gas-phase reaction AlMe2Cl(SMe2) → AlMe2Cl + Me2S
functional: a collision-limit estimate on CCSD(T)//PBE0-D3(BJ)
remark: not checked against measurements
log10 of the upper-bound first-order rate constant (s⁻¹) in the high-pressure limit at 200 °C: 9.0
log10 of the upper-bound first-order rate constant (s⁻¹) in the high-pressure limit at 300 °C: 10.6
log10 of the upper-bound first-order rate constant (s⁻¹) in the high-pressure limit at 400 °C: 11.7

quartz (SiO2) (P3_221, #154), vacancy-H pair (V_Si–H_i), charge +1, spin 1, about C1 symmetry, nucleus: O with 1 O at 1.21 Å, part of the defect and with the most spin
functional: HSE06
p-projected spin magnetization within the atom's PAW sphere: 0.841 electrons